- zinc-blende indium phosphide, Er dopant on an In site, zero net charge: r²SCAN Er-P bond length (4 nearest P atoms) 2.66 Å, Er–P bond-stretching stiffness for each of the 4 P atoms closest to Er 6.4 eV/Å²